Simulation summary

DFT (PBE) predicts that ordered WGe0.25Si1.75 [Pm] (biaxial ε∥ = -1.6%, (001) plane) has a longest distance from Ge to its first shell of neighbours of 2.696 Å and a strain normal to the (001) plane of 0.634 %.